## NiAs-type IrSn (#194), P = 6 GPa
sX-LDA results
computed E_gap: 0.00 eV